{"formula": "amorphous In-Ga oxide (In:Ga = 1:5)", "case": "O atom (bonded to 3 Ga; 3.19 Å from the defect) at an O vacancy (charge +2; the missing O was bonded to 1 In and 2 Ga; nearest metals Ga at 2.1 Å, Ga at 2.4 Å, In at 2.5 Å, Ga at 3.6 Å and Ga at 3.6 Å)", "xc": "LAK on r2SCAN geometries", "remark": "such values missed their lab check; a learned potential made the glass; includes a lasting rearrangement of the glass; the sign means little, as η is near 1", "¹⁷O quadrupolar coupling constant C_Q [MHz]": 4.66}
{"formula": "isolated boron adatom on an unsupported 2H-MoTe₂ monolayer", "xc": "r2SCAN+rVV10 + SOC", "remark": "the same atoms are lower as another defect; such values missed their lab check", "E(+/0) - E_VBM [eV]": 0.46, "E_CBM - E(+/0) [eV]": 0.57, "vacuum-aligned ε(+1/0) [eV]": -4.48, "E(0/−) - E_VBM [eV]": 1.12, "E_CBM - E(0/−) [eV]": -0.08, "vacuum-aligned ε(0/-1) [eV]": -3.83}